Computed values

GaF3(0001) with a Sb(01-15) overlayer | r2SCAN+rVV10 (remark: this method failed a lab check: work of separation) | work of separation per unit area: 0.334 J/m²
PtS(101) with a CaF2(111) overlayer | r2SCAN+rVV10 | work of separation per unit area: 0.759 J/m² | minimum atom–atom distance between film and substrate: 2.04 Å | interfacial dipole: -0.914 eV
P63/mcm Hf5Ge3(10-10) on R3m MoS2(0001) | r2SCAN+rVV10 (remark: this method failed a lab check: work of separation) | work of separation per unit area: 1.91 J/m²
P4/nmm TaMoN(001) on P63/mmc BN(0001) | r2SCAN+rVV10 (remark: this method failed a lab check: work of separation) | work of separation per unit area: 0.550 J/m²
CaCN2(01-12) with a LiF(100) overlayer | r2SCAN+rVV10 | work of separation per unit area: 0.526 J/m² | minimum atom–atom distance between film and substrate: 2.10 Å | interfacial dipole: -0.426 eV
Mo2N(100) with a Ti2AlN(0001) overlayer | r2SCAN+rVV10 | work of separation per unit area: 4.94 J/m² | minimum atom–atom distance between film and substrate: 1.92 Å | contact potential difference (CPD): 0.855 eV
Ce(001)/YF3(001) (β-YF3 type) | r2SCAN+rVV10 (remark: this method failed a lab check: a work of adhesion's change between two substrates) | interface separation energy: 1.05 J/m² | W_adh (upper limit 2 × metal surface energy): 1.05 J/m² | Young's contact angle: 106 °
P-3m1 ZrTe2(0001) on P63mc AlN(10-10) | r2SCAN+rVV10 (remark: this method failed a lab check: work of separation) | work of separation per unit area: 0.500 J/m²
MoSe2(0001) with a WSe2(0001) overlayer, fit 2 | r2SCAN+rVV10 | work of separation per unit area: 0.319 J/m² | minimum atom–atom distance between film and substrate: 3.51 Å | interfacial dipole: -0.0289 eV
Li3Sb(110) with a Pt(110) overlayer, fit 3 | r2SCAN+rVV10 (remark: this method failed a lab check: work of separation) | work of separation per unit area: 2.86 J/m²
RbNdS2(10-14) with a KF(100) overlayer | r2SCAN+rVV10 | work of separation per unit area: 0.376 J/m² | minimum atom–atom distance between film and substrate: 2.44 Å | interfacial dipole: -1.59 eV
BaAgSb(10-10) with a BaF2(110) overlayer, fit 2 | r2SCAN+rVV10 | work of separation per unit area: 0.314 J/m² | minimum atom–atom distance between film and substrate: 2.37 Å | interfacial dipole: -0.870 eV
Fm-3m LaS(100) on F-43m ZnSe(110) | r2SCAN+rVV10 (remark: this method failed a lab check: work of separation) | work of separation per unit area: 0.886 J/m²
TiS2(0001) with a BaF2(111) overlayer | r2SCAN+rVV10 | work of separation per unit area: 0.266 J/m² | minimum atom–atom distance between film and substrate: 2.81 Å | interfacial dipole: -0.369 eV
MgB9N(0001) with a PbI2(0001) [4H polytype] overlayer | r2SCAN+rVV10 | work of separation per unit area: 0.295 J/m² | minimum atom–atom distance between film and substrate: 3.17 Å | interfacial dipole: -0.0752 eV
PbZrO3(001) with a SrHfO3(010) overlayer | r2SCAN+rVV10 | work of separation per unit area: 2.78 J/m² | minimum atom–atom distance between film and substrate: 2.06 Å | interfacial dipole: -1.22 eV
BeS(110) with a ZnO(10-10) overlayer | r2SCAN+rVV10 | work of separation per unit area: 0.970 J/m² | minimum atom–atom distance between film and substrate: 1.53 Å | interfacial dipole: -0.515 eV
Fm-3m SrTe(100) on I-43d Bi4Ge3O12(100) | r2SCAN+rVV10 | work of separation per unit area: 0.938 J/m² | minimum atom–atom distance between film and substrate: 2.40 Å | interfacial dipole: -0.717 eV
tetragonal ZrO2(101) with a MgCl2(0001) overlayer | r2SCAN+rVV10 | work of separation per unit area: 0.343 J/m² | minimum atom–atom distance between film and substrate: 3.19 Å | interfacial dipole: -0.641 eV
RbTmS2(0001) with a LiF(100) overlayer | r2SCAN+rVV10 | work of separation per unit area: 0.142 J/m² | minimum atom–atom distance between film and substrate: 3.00 Å | interfacial dipole: 0.108 eV
BeSe(110) with a K2S(111) overlayer | r2SCAN+rVV10 | work of separation per unit area: 0.157 J/m² | minimum atom–atom distance between film and substrate: 3.27 Å | interfacial dipole: -0.518 eV
YVO4(110) with a LuVO4(110) overlayer, fit 2 | r2SCAN+rVV10 | work of separation per unit area: 2.27 J/m² | minimum atom–atom distance between film and substrate: 2.23 Å | interfacial dipole: 0.301 eV
rhombohedral Ga2O3(01-12) with a GaP(110) overlayer | r2SCAN+rVV10 | work of separation per unit area: 0.870 J/m² | minimum atom–atom distance between film and substrate: 1.67 Å | interfacial dipole: 0.727 eV
Rh(001)/Al-terminated LiAlO2(101) (γ-LiAlO2 type) | r2SCAN+rVV10 (remark: this method failed a lab check: a work of adhesion's change between two substrates) | interface separation energy: 1.86 J/m² | W_adh (upper limit 2 × metal surface energy): 1.86 J/m² | Young's contact angle: 113 °
Sr2Sn(100) with a Ti(10-10) overlayer | r2SCAN+rVV10 (remark: this method failed a lab check: work of separation) | work of separation per unit area: 1.59 J/m²
SrSnO3(001) with a Co2MnSi(110) overlayer | r2SCAN+rVV10 (remark: this method failed a lab check: work of separation) | work of separation per unit area: 2.05 J/m²
cubic GaN(100) with an Au(100) overlayer | r2SCAN+rVV10 (remark: this method failed a lab check: work of separation) | work of separation per unit area: 2.49 J/m²
CaI2(0001) with a Li2Te(111) overlayer, fit 2 | r2SCAN+rVV10 | work of separation per unit area: 0.172 J/m² | minimum atom–atom distance between film and substrate: 3.14 Å | interfacial dipole: 0.168 eV
LiZn(110) with a LaS(100) overlayer, fit 2 | r2SCAN+rVV10 | work of separation per unit area: 1.11 J/m² | minimum atom–atom distance between film and substrate: 2.51 Å | contact potential difference (CPD): -1.87 eV
Pm-3m SrTiO3(110) on R-3m NaInS2(10-14), fit 2 | r2SCAN+rVV10 | work of separation per unit area: 0.593 J/m² | minimum atom–atom distance between film and substrate: 2.22 Å | interfacial dipole: -0.133 eV
P42/nmc HfO2(100) on P63/mmc InSe(0001), fit 2 | r2SCAN+rVV10 | work of separation per unit area: 0.503 J/m² | minimum atom–atom distance between film and substrate: 3.00 Å | interfacial dipole: 0.310 eV
Pnma Ni3B(010) on F-43m BeTe(110) | r2SCAN+rVV10 (remark: this method failed a lab check: work of separation) | work of separation per unit area: 2.28 J/m²